Simulation summary

gaseous MnCl(CO)3, name: tricarbonylchloromanganese; ωB97X-D3(BJ); manganese–chlorine distance: 2.125 Å; central atom–ligand distance d(Mn–C): 1.811 Å; C–Mn–C interatomic angle: 90 deg; smallest carbon–manganese–chlorine angle: 124 deg; ∠(C–Mn–Cl)_max: 125 deg